* Hf2AgAu (P4mm): DFT-r2SCAN single-crystal elastic constant C11 190 GPa, single-crystal elastic constant C12 117 GPa, single-crystal elastic constant C13 115 GPa, single-crystal elastic constant C33 190 GPa, single-crystal elastic constant C44 81.4 GPa, single-crystal elastic constant C66 97.7 GPa
* BaSe2S (P-421m): r²SCAN+rVV10 single-crystal elastic constant C11 57.0 GPa, single-crystal elastic constant C12 34.8 GPa, single-crystal elastic constant C13 22.2 GPa, single-crystal elastic constant C33 59.4 GPa, single-crystal elastic constant C44 24.6 GPa, single-crystal elastic constant C66 36.0 GPa
* Mg2Pt8As (P4/mmm): DFT-r2SCAN single-crystal elastic constant C11 285 GPa, single-crystal elastic constant C12 171 GPa, single-crystal elastic constant C13 161 GPa, single-crystal elastic constant C33 265 GPa, single-crystal elastic constant C44 87.8 GPa, single-crystal elastic constant C66 109 GPa
* PdTeSe (Pmn2_1): DFT-r2SCAN single-crystal elastic constant C11 111 GPa, single-crystal elastic constant C12 63.3 GPa, single-crystal elastic constant C13 68.6 GPa, single-crystal elastic constant C22 118 GPa, single-crystal elastic constant C23 74.4 GPa, single-crystal elastic constant C33 73.5 GPa
* Ag3Zn3Al2 (C2/m): DFT-r2SCAN single-crystal elastic constant C11 159 GPa, single-crystal elastic constant C12 99.0 GPa, single-crystal elastic constant C13 44.1 GPa, single-crystal elastic constant C22 127 GPa, single-crystal elastic constant C23 79.4 GPa, single-crystal elastic constant C33 138 GPa
* MoFeNi6 (P4/mmm): DFT-r2SCAN single-crystal elastic constant C11 318 GPa, single-crystal elastic constant C12 189 GPa, single-crystal elastic constant C13 184 GPa, single-crystal elastic constant C33 306 GPa, single-crystal elastic constant C44 131 GPa, single-crystal elastic constant C66 118 GPa
* C10H9BrO5 (P-1): r²SCAN+rVV10 single-crystal elastic constant C45 0.7 GPa, single-crystal elastic constant C46 -0.7 GPa, single-crystal elastic constant C56 -0.4 GPa
* C15H10BF2NO (P-1): r²SCAN+rVV10 single-crystal elastic constant C24 0.6 GPa, single-crystal elastic constant C25 -0.7 GPa, single-crystal elastic constant C26 -4.0 GPa, single-crystal elastic constant C34 1.7 GPa, single-crystal elastic constant C35 -7.6 GPa, single-crystal elastic constant C36 -0.9 GPa
* K2MnPO3F4 (P2_1/c): r²SCAN+U single-crystal elastic constant C11 47.1 GPa, single-crystal elastic constant C12 18.2 GPa, single-crystal elastic constant C13 28.1 GPa, single-crystal elastic constant C22 60.7 GPa, single-crystal elastic constant C23 17.3 GPa, single-crystal elastic constant C33 55.3 GPa
* Ba2AuAl (R3m): r²SCAN+rVV10 single-crystal elastic constant C11 39.1 GPa, single-crystal elastic constant C12 13.8 GPa, single-crystal elastic constant C13 3.8 GPa, single-crystal elastic constant C33 19.3 GPa, single-crystal elastic constant C44 0.6 GPa, single-crystal elastic constant C14 1.1 GPa
* Y2Pt3CuSi4 (P-4m2): DFT-r2SCAN single-crystal elastic constant C11 238 GPa, single-crystal elastic constant C12 87.1 GPa, single-crystal elastic constant C13 135 GPa, single-crystal elastic constant C33 230 GPa, single-crystal elastic constant C44 70.3 GPa, single-crystal elastic constant C66 43.1 GPa
* YScAsTe (R3m): r²SCAN+rVV10 single-crystal elastic constant C11 134 GPa, single-crystal elastic constant C12 44.3 GPa, single-crystal elastic constant C13 48.3 GPa, single-crystal elastic constant C33 149 GPa, single-crystal elastic constant C44 60.0 GPa, single-crystal elastic constant C14 -6.3 GPa
* Sr5Zn2Bi (I4/mcm): DFT-r2SCAN single-crystal elastic constant C11 39.7 GPa, single-crystal elastic constant C12 10.7 GPa, single-crystal elastic constant C13 24.2 GPa, single-crystal elastic constant C33 25.2 GPa, single-crystal elastic constant C44 20.4 GPa, single-crystal elastic constant C66 12.0 GPa
* Ca2ZrTiN4 (P2/m): DFT-r2SCAN single-crystal elastic constant C44 125 GPa, single-crystal elastic constant C55 126 GPa, single-crystal elastic constant C66 141 GPa, single-crystal elastic constant C15 -6.2 GPa, single-crystal elastic constant C25 5.3 GPa, single-crystal elastic constant C35 -0.6 GPa
* ScCu2 (I4/mmm): DFT-r2SCAN single-crystal elastic constant C11 141 GPa, single-crystal elastic constant C12 102 GPa, single-crystal elastic constant C13 86.9 GPa, single-crystal elastic constant C33 180 GPa, single-crystal elastic constant C44 50.3 GPa, single-crystal elastic constant C66 98.8 GPa
* GdCoIn5 (P4/mmm): DFT-r2SCAN single-crystal elastic constant C11 131 GPa, single-crystal elastic constant C12 36.9 GPa, single-crystal elastic constant C13 44.8 GPa, single-crystal elastic constant C33 132 GPa, single-crystal elastic constant C44 35.3 GPa, single-crystal elastic constant C66 46.1 GPa
* Sc2Bi (I4/mmm): DFT-r2SCAN single-crystal elastic constant C11 91.3 GPa, single-crystal elastic constant C12 40.4 GPa, single-crystal elastic constant C13 53.2 GPa, single-crystal elastic constant C33 121 GPa, single-crystal elastic constant C44 19.2 GPa, single-crystal elastic constant C66 49.6 GPa
* ordered CuSe0.5S1.5 (Pm): DFT-r2SCAN single-crystal elastic constant C44 35.1 GPa, single-crystal elastic constant C55 54.1 GPa, single-crystal elastic constant C66 20.9 GPa, single-crystal elastic constant C15 5.2 GPa, single-crystal elastic constant C25 1.8 GPa, single-crystal elastic constant C35 1.7 GPa
* YPd8Au2 (C2/m): DFT-r2SCAN single-crystal elastic constant C44 69.2 GPa, single-crystal elastic constant C55 32.0 GPa, single-crystal elastic constant C66 68.5 GPa, single-crystal elastic constant C15 -17.2 GPa, single-crystal elastic constant C25 -1.3 GPa, single-crystal elastic constant C35 18.6 GPa
* Mg2Pd5As2 (P4/mmm): DFT-r2SCAN single-crystal elastic constant C11 167 GPa, single-crystal elastic constant C12 53.2 GPa, single-crystal elastic constant C13 123 GPa, single-crystal elastic constant C33 160 GPa, single-crystal elastic constant C44 6.3 GPa, single-crystal elastic constant C66 6.6 GPa
* Y3Pt4Si4 (Immm): DFT-r2SCAN single-crystal elastic constant C11 143 GPa, single-crystal elastic constant C12 87.2 GPa, single-crystal elastic constant C13 126 GPa, single-crystal elastic constant C22 221 GPa, single-crystal elastic constant C23 135 GPa, single-crystal elastic constant C33 245 GPa
* AuSn4P2 (C2/m): r²SCAN+rVV10 single-crystal elastic constant C44 18.1 GPa, single-crystal elastic constant C55 30.9 GPa, single-crystal elastic constant C66 17.2 GPa, single-crystal elastic constant C15 -7.6 GPa, single-crystal elastic constant C25 -2.8 GPa, single-crystal elastic constant C35 -7.8 GPa
* BaScTe2 (R-3m): r²SCAN+rVV10 single-crystal elastic constant C11 78.6 GPa, single-crystal elastic constant C12 23.4 GPa, single-crystal elastic constant C13 38.6 GPa, single-crystal elastic constant C33 80.5 GPa, single-crystal elastic constant C44 42.2 GPa, single-crystal elastic constant C14 16.8 GPa
* BiAsSe3 (P2_1/m): r²SCAN+rVV10 (remark: elastically unstable) single-crystal elastic constant C11 28.7 GPa, single-crystal elastic constant C12 8.9 GPa, single-crystal elastic constant C13 18.6 GPa, single-crystal elastic constant C22 33.3 GPa, single-crystal elastic constant C23 11.8 GPa, single-crystal elastic constant C33 55.0 GPa